DFT results

DFT-r2SCAN gives N at a vacancy of Os near Os on Al's site in Os2Al3 (No. 139) (replacing one 2a Al atom) (remark: not checked against measurements; it's magnetic in only some functionals) a formation energy relative to the N_i–V_Al pair, vacancy on the 2an Al site of -1.06 eV.